We ran r2SCAN with HSE06 band edges on hydrogen in an interstitial position in perovskite CaZrS3 and found that its transition level above valence band (+1/-1) is 1.92 eV and its transition level below conduction band (+1/-1) is 0.11 eV.